DFT results

Au1 In2 Pd1(110) slab (space group Fm-3m), thickness t = 7.0 Å by MACE-MPA-0 (machine-learned potential) => E_surf 0.42 J m-2
Al2 C3 Nb2 Ti3 (space group R-3m), V_C^× (next to 3 Nb and 3 Ti), relative to the pure elements, supercell of 40 atoms by PET-MAD-S 1.6 (machine-learned potential) => E_form 2.17 eV
O5 Rb4 Rh1 (space group I4), F_O (site 1 of 2), on 1 of 15 sublattice sites by r²SCAN (remark: doubtful: the moment doesn't fit the electron count, so bands are partly filled on this k-mesh) => net spin magnetization integrated over the cell 8.276 μ_B, maximum atom-resolved spin moment 1.251 μ_B
Cs2K2SnGeF12 (space group C2) by HSE => CsKSnF6–CsKGeF6 mixing energy (P312 endmembers as reference) 0.763 meV per atom